Calculated properties

[HSE06@PBE] WS2, nanosheet, ΔL/L_0 = +2% along the in-plane direction orthogonal to a shortest lattice vector, other dimensions clamped: IP = 5.9 eV
[DFT-PBEsol] ZnBi2S4, sheet: IP = 6.0 eV